DFT results

Ti3Nb in Amm2
functional: r²SCAN
formation energy from the elements: 0.06 eV/atom

Y-Cu-Al compound YCu₄Al₂ in I4/mmm, tetragonal, (101) surface plane, 7.9 Å slab
functional: PBEsol
remark: doubtful
DOS near EF (about ±0.2 eV): 0.362 states/eV per atom

PtNi₂Si₃ (platinum nickel silicide) in R3m, rhombohedral, (112̄0) surface plane, 3.7 Å slab
functional: MS0
remark: doubtful: it includes the strain energy of another functional's geometry
surface formation energy: 1.52 J m⁻²

Ti-Ir-Co compound Ti₃IrCo₂ in P3̄m1, trigonal, (101̄0) surface plane, 3.7 Å slab
functional: vdW-DF-cx
work function: 3.43 eV

La3SnO2 in I4/mmm, N substituting for O, 1 in 10
functional: SG4
DOS near EF (about ±0.4 eV): 0.376 states/eV per atom

purple plague (AuAl2) in Fm-3m, Sn substituting for Au, 5% Sn
functional: HSE06
DOS near EF (about ±0.4 eV): 0.252 states/eV per atom

ScPd₆Sb (scandium palladium antimonide) in P4/mmm, tetragonal, neutral Oᵢ center, 32-atom simulation cell, with respect to the elemental phases
functional: SevenNet-l3i5 (machine-learned potential)
defect formation energy: -0.27 eV

Ti₄AlSb (titanium aluminum antimonide) in C2/m, monoclinic, (110) surface plane, 13.6 Å slab
functional: vdW-DF2
DOS near EF (about ±0.2 eV): 1.238 states/eV per atom